Computed values

| formula | symmetry | method | calculated direct gap Eg,dir [eV] |
|---|---|---|---|
| rhombohedral KHTa2O6 | #146 | PBE0@PBE | 6.273 |